Q: What does r2SCAN give for CaLaNiCu (No. 38)?
A: The real part of the dielectric function at 633 nm is -3.9 and the imaginary dielectric function ε_2(633 nm) is 16.

Task: estimate the r²SCAN shifted to the HSE06 gap result for CsBe2H5 (P4132).
Answer: long-wavelength refractive index 1.71, high-frequency dielectric constant 2.91, refractive index n (λ = 589 nm) 1.73, V-number 37, energy at which direct absorption first reaches 1 per micrometre 6.39 eV and calculated energy difference ΔE (absorption onset minus band gap) 0.04 eV

Task: estimate the r2SCAN result for Yb3Pt2Ga9 (Immm).
Answer: L* value 81, CIELAB red-green coordinate a* -1, CIE 1976 b* coordinate 2 and CIELAB chroma C* 2

Q: What does r2SCAN give for CrB-type PrGa?
A: The real part of the dielectric function at 633 nm is 4.0 and the imaginary dielectric function ε_2(633 nm) is 14.